First-principles data

clean ruthenium (0001) versus OH-terminated amorphous Al$_2$O$_3$ (7.2 OH/nm²), initial uptake of tricarbonyl(trimethylenemethane)ruthenium after the inhibitor acetic acid (100 Pa; a layer with a one-molecule gap in each cell wherever it stays), P$_{prec}$ = 10 Pa by transition-state theory on optB88-vdW//r²SCAN+rVV10 (no better than guessing on published processes) (remark: r2SCAN+rVV10 missed its lab check on sticking probabilities; first steps on ideal surfaces, not a film's selectivity; one patch of a glass that a learned potential made; the limits are for a further step that takes 1 s or no time; the slab has a lower form; this approach missed its lab check on selectivity; uptake on Al2O3 is rough; uptake on Ru(0001) is rough) → lower limit of log10 of the uptake-rate ratio Ru(0001)/Al$_2$O$_3$ at 150 °C -7.2, lower limit of log10 of the uptake-rate ratio Ru(0001)/Al$_2$O$_3$ at 250 °C -5.8, log10(uptake rate on Ru(0001) / uptake rate on Al$_2$O$_3$) at 150 °C, upper limit -5.9, log10(uptake rate on Ru(0001) / uptake rate on Al$_2$O$_3$) at 250 °C, upper limit -4.7